Pb2SSe (space group Pmn21), (100) surface, 6.4 Å film; DFT-PBEsol; surface formation energy: 0.51 J m⁻²
tetragonal Bi₂OS₂ (space group P4/nmm, #129), 2D slab, 2 layers; DFT-r2SCAN (remark: doubtful: the k-points may have missed a band edge, or a crossing of bands); CBM depth below vacuum: 4.25 eV
C40 MoSi₂, Bi-for-Si substitution, 1 in 18; PET-OMat-S (machine-learned potential); substitutional energy: 4.17 eV
rock-salt ScS (space group Fm-3m); DFT-r2SCAN; mean density of states in a window of roughly ±0.4 eV centred on E_F: 0.528 states/eV per atom
PrOCl (space group P4/nmm), (100) surface, 3.9 Å film; DFT (LDA); average distance from each atom to its closest neighbor: 2.420 angstrom; film thickness (nucleus to nucleus): 3.069 angstrom; closest atom–atom distance: 2.208 angstrom
orthorhombic ZrTiO₄ (space group Pmma, #51), (100) surface plane, 9.7 Å film; r2SCAN0; CBM depth below vacuum: 3.20 eV
theta-Al₂O₃ (space group C2/m, #12), (100) surface plane, 11.6 Å film; HSE06@PBE; calculated minimum direct energy gap: 6.227 eV; vs experimental value: bulk Al2O3 (sapphire, R-3c): band gap = 9.0 eV
orthorhombic ScTaGa₂As₂ (space group F222, #22); PET-OMat-S (machine-learned potential); volume: 17.3 A^3/atom
PdNiGe2 (space group Pmc21), (010) surface, 5.9 Å film; DFT-r2SCAN (remark: doubtful: it includes the strain energy of another functional's geometry); surface formation energy: 1.54 J m⁻²
hexagonal ScIrAs (space group P-62m, #189); DFT-PBEsol; mean density of states in a window of roughly ±0.4 eV centred on E_F: 0.501 states/eV per atom
monoclinic Hf₂SiSn (space group P2₁/m, #11); PET-MAD-S 1.6 (machine-learned potential); lowest zone-centre optic mode frequency (negative when imaginary): 81.31 cm^-1
tetragonal BaCd₁₁ (space group I4₁/amd, #141), In-for-Cd substitution (site 2 of 3), 1 in 22; DFT-r2SCAN; substitutional energy: 0.18 eV
trigonal MoP (space group P3m1, #156); rSCAN; mean density of states in a window of roughly ±0.4 eV centred on E_F: 0.365 states/eV per atom
fluorite-type CoSi₂, (110) surface plane, 9.5 Å film; DFT-PBE; mean density of states in a window of roughly ±0.2 eV centred on E_F: 0.583 states/eV per atom
Al2CS (space group R3m), (11-20) surface, 5.2 Å film; DFT-PBE; electron work function: 4.21 eV
orthorhombic NbSb₂O₇F (space group Cmmm, #65); DFT-PBE; density: 5.664 g/cm^3; average distance from each atom to its closest neighbor: 1.986 angstrom; cell length a: 6.429 angstrom; b: 11.10 angstrom; unit-cell edge length c: 3.840 angstrom; average distance between Sb and its 6 nearest neighbours: 2.044 angstrom
monoclinic Zr₄CN₃ (space group C2/m, #12); MACE-MPA-0 (machine-learned potential); volume: 12.5 A^3/atom
hexagonal Mg₃Cd (space group P6₃/mmc, #194), (10-11) surface plane, 7.4 Å film; DFT (LDA); surface formation energy: 0.83 J m⁻²
Ti2GaAl (space group Pmmm), (110) surface, 9.3 Å film; WC; mean density of states in a window of roughly ±0.2 eV centred on E_F: 1.132 states/eV per atom
NbMoCN (space group P3m1), neutral Nb vacancy, 36-atom cell; DFT-PBEsol; mean density of states in a window of roughly ±0.4 eV centred on E_F: 0.305 states/eV per atom
InGa3TeSe3 (space group P3m1), Br substituting for Se (site 2 of 3), 1 in 12; DFT (LDA) (remark: doubtful: it includes the strain energy of another functional's geometry); substitutional energy: 0.18 eV
orthorhombic InSc₃N₄ (space group Pmm2, #25), Mg-for-Sc substitution (site 3 of 3), under +2% of biaxial strain in the (001) plane ({10-10} on the underlying hexagonal axes), 1 in 12; DFT-PBE; substitutional energy: 3.19 eV
MgZn3S3Te (space group P3m1), neutral Te vacancy, 32-atom cell, from the pure elements; DFT (LDA) (remark: doubtful: it includes the strain energy of another functional's geometry); formation enthalpy: 2.70 eV
GaNO4 (space group I-4), (100) surface, 4.5 Å film; HSE06@PBE; valence band maximum below the vacuum level: 9.20 eV